First-principles data

## low-density a-InGaZnO₄ (ρ = 4.75 g/cm³), O atom (bonded to 2 In and 1 Zn; 3.91 Å from the defect) at an O vacancy (charge +2; the missing O was bonded to 2 In and 1 Ga; nearest metals In at 2.1 Å, In at 2.3 Å, Ga at 2.7 Å, Ga at 3.3 Å and Ga at 3.9 Å)
LAK on r²SCAN geometries results
remark: such values missed their lab check; a learned potential made the glass
nuclear quadrupole coupling constant C_Q of ¹⁷O: 3.85 MHz